First-principles data

PBEsol gives Ti3HfO (Pm-3m) a lowest optical phonon at the zone centre (negative if imaginary) of 187.5 cm⁻¹.
rVV10 gives C12H12S4 (#14) (pressure: 4 GPa) a lowest optical phonon at the zone centre (negative if imaginary) of 28.75 cm⁻¹.